PBE predicts that CaAl₂Si₂ (#164) (biaxial ε∥ = +3%, (0001) plane) has a density of states within about 0.2 eV of the Fermi level of 0.175 states/eV per atom, an energy relative to the unstrained cell of 17.22 meV/atom and a mean in-plane stress, positive in tension of 4.135 GPa.
PBEsol gives Cr₂Te₃ (#148) (+3.6% strain along the [0001] axis, no transverse cell relaxation) (remark: doubtful) a density of states within about 0.2 eV of the Fermi level of 0.301 states/eV per atom and a spin polarisation near the Fermi level of 44.61 %.
PBEsol gives HgMnTe₂ (#164) (using the CdMnTe₂ cell parameters) a density of states within about 0.2 eV of the Fermi level of 0.575 states/eV per atom, a mean Fermi velocity of 4.535 10⁵ m/s, a spin polarisation near the Fermi level of 18.47 % and a largest spin moment on one atom of 3.496 μB.
r2SCAN+SOC gives ordered PtGe₀.₅Si₀.₅ (#26) a density of states within about 0.2 eV of the Fermi level of 0.240 states/eV per atom.
WC gives Fe₅Pt₂Ni₃ (#123) (biaxial ε∥ = -0.5%, (001) plane) a density of states within about 0.2 eV of the Fermi level of 0.696 states/eV per atom, a spin polarisation near the Fermi level of -42.98 % and a largest spin moment on one atom of 2.710 μB.
PBEsol predicts that Hf3Zr2C5 (R-3m) (+5.4% shear strain between [0001] and [1-100]) has a density of states within about 0.2 eV of the Fermi level of 0.141 states/eV per atom, an energy relative to the unstrained cell of 22.56 meV/atom and a shear stress of 10.97 GPa.
r2SCAN+rVV10 gives AgBi2 (R-3m) a density of states within about 0.2 eV of the Fermi level of 0.451 states/eV per atom.
PBEsol gives TaTi₃Si₄ (#47) (biaxial ε∥ = +1.5%, (001) plane) a density of states within about 0.2 eV of the Fermi level of 0.611 states/eV per atom, an energy relative to the unstrained cell of 3.100 meV/atom and a mean in-plane stress, positive in tension of 2.288 GPa.
r2SCAN predicts that Li2AgSn (F-43m) has a density of states within about 0.2 eV of the Fermi level of 0.260 states/eV per atom and a mean Fermi velocity of 10.34 10⁵ m/s.
r2SCAN gives L12 Pt₃Al (biaxial ε∥ = -1.6%, (001) plane) a density of states within about 0.2 eV of the Fermi level of 0.637 states/eV per atom, a mean Fermi velocity of 4.054 10⁵ m/s, an energy relative to the unstrained cell of 8.879 meV/atom and a mean in-plane stress, positive in tension of -6.199 GPa.
r2SCAN+rVV10 predicts that PdPb₂ (#140) (biaxial ε∥ = +1%, (001) plane) has a density of states within about 0.2 eV of the Fermi level of 0.470 states/eV per atom, an energy relative to the unstrained cell of 1.817 meV/atom and a mean in-plane stress, positive in tension of 1.213 GPa.
PBEsol predicts that PtNi₃GeSi₃ (#6) (uniaxially strained by +1% along [100]) has a density of states within about 0.2 eV of the Fermi level of 0.285 states/eV per atom, an energy relative to the unstrained cell of 0.747 meV/atom and a uniaxial stress, positive in tension of 1.829 GPa.
LDA predicts that PtCu₂ (#12) (biaxial ε∥ = +2%, (001) plane) has a density of states within about 0.2 eV of the Fermi level of 0.407 states/eV per atom, an energy relative to the unstrained cell of 9.271 meV/atom and a mean in-plane stress, positive in tension of 5.883 GPa.
PBE predicts that CoIr₂RuSi₄ (#6) (12 GPa) has a density of states within about 0.2 eV of the Fermi level of 0.264 states/eV per atom, a spin polarisation near the Fermi level of -30.00 % and a largest spin moment on one atom of 0.323 μB.
PBE predicts that ZrMoN₂ (#166) has a density of states within about 0.2 eV of the Fermi level of 0.525 states/eV per atom and a mean Fermi velocity of 4.836 10⁵ m/s.
PBEsol gives NaLiFe₂P₂ (#99) a density of states within about 0.2 eV of the Fermi level of 0.442 states/eV per atom.
LDA gives hexagonal WC (#187) (10 GPa) a density of states within about 0.2 eV of the Fermi level of 0.147 states/eV per atom.
r2SCAN gives CoPt₂NiSi₄ (#6) (biaxial ε∥ = +1.5%, (001) plane) a density of states within about 0.2 eV of the Fermi level of 0.253 states/eV per atom, an energy relative to the unstrained cell of 6.111 meV/atom and a mean in-plane stress, positive in tension of 4.798 GPa.
PBE+D3(BJ) gives TaAs₂ (#139) a density of states within about 0.2 eV of the Fermi level of 0.433 states/eV per atom and a mean Fermi velocity of 9.060 10⁵ m/s.
WC predicts that δ-WN (P-6m2) has a density of states within about 0.2 eV of the Fermi level of 0.506 states/eV per atom and a mean Fermi velocity of 7.191 10⁵ m/s.
PW91 predicts that TaNbCN (Pm) (+2% biaxial strain in the (001) plane) has a density of states within about 0.2 eV of the Fermi level of 0.580 states/eV per atom, an energy relative to the unstrained cell of 18.93 meV/atom and a mean in-plane stress, positive in tension of 12.93 GPa.
BLYP gives a two-dimensional structure of TaS₂ (biaxially strained in plane by +1.6%) a density of states within about 0.2 eV of the Fermi level of 0.671 states/eV per atom, an energy relative to the unstrained cell of 5.905 meV/atom and a mean in-plane stress, positive in tension of 1.556 N/m.
vdW-DF-C09 gives CsCl-type LiAg (Pm-3m) a density of states within about 0.2 eV of the Fermi level of 0.287 states/eV per atom.
LDA predicts that ordered CdSe₀.₅Te₀.₅ (#59) has a density of states within about 0.2 eV of the Fermi level of 0.371 states/eV per atom.
PBE+D3(BJ) gives Re2S3Te (P3m1) (on the lattice of W2S3Te) a density of states within about 0.2 eV of the Fermi level of 0.707 states/eV per atom, a spin polarisation near the Fermi level of 16.74 % and a largest spin moment on one atom of 0.444 μB.
MS2 predicts that HfZrNbN3 (Imm2) has a density of states within about 0.2 eV of the Fermi level of 0.321 states/eV per atom.
LDA predicts that ordered Ga₀.₅In₀.₅N (#123) (remark: doubtful) has a density of states within about 0.2 eV of the Fermi level of 0.142 states/eV per atom.
LDA (VWN) predicts that FeCo₂Pt (#25) (uniaxially strained by +2.4% along [010]) has a density of states within about 0.2 eV of the Fermi level of 0.995 states/eV per atom, a spin polarisation near the Fermi level of -50.58 % and a largest spin moment on one atom of 2.694 μB.
optB88-vdW gives Ni3Sn2Sb2 (C2/m) (on the lattice of Ni3Sn2Bi2) a density of states within about 0.2 eV of the Fermi level of 0.551 states/eV per atom.
PBEsol gives MnFeAs (P-62m) a density of states within about 0.2 eV of the Fermi level of 0.571 states/eV per atom, a spin polarisation near the Fermi level of -64.66 % and a largest spin moment on one atom of 2.951 μB. Experiment gives MnFeAs (P4/nmm) an ordered moment of 3.6 μB (for Mn, neutron diffraction).
LDA predicts that TaMoN (P4/nmm) (-1.5% biaxial strain in the (110) plane) has a density of states within about 0.2 eV of the Fermi level of 0.255 states/eV per atom.
PBEsol gives ordered Nb₀.₅Ta₀.₅Al₃ (#12) ((001) in-plane biaxial strain of +2%, no out-of-plane cell relaxation) a density of states within about 0.2 eV of the Fermi level of 0.152 states/eV per atom.